Calculated properties

crystal  space group  system  method  result
CaFeC  P4/nmm  -  PBEsol  density of states within about 0.2 eV of the Fermi level 0.631 states/eV per atom
Cs2PbCl5Br  I4mm  -  LDA  mean electron mass 0.41 electron masses
LaYSbAs  R3m  -  PET-OMAD-S (machine-learned potential)  shear modulus (Hill average) 31.50 GPa; Young's modulus (Hill average) 80.84 GPa; elastic constant C11 99.25 GPa; elastic constant C12 38.13 GPa; elastic constant C13 48.08 GPa; elastic constant C33 92.77 GPa
ScPt2Cu  P4/mmm  on the lattice of ScPt2Hg  r²SCAN  mean distance to the nearest neighbour 2.886 Å; mean distance from the Cu site to its 12 nearest neighbours 2.911 Å